DFT results

orthorhombic Ge<sub>3</sub>ZnO<sub>4</sub> (#65) was studied in RPBE (remark: doubtful: it includes the strain energy of another functional's geometry), where its energy of formation equals -0.63 eV/atom. BiSb3SeTe5 (Cm) was studied in PET-OMat-S+D3(BJ) (machine-learned potential), where its energy of formation equals -0.17 eV/atom.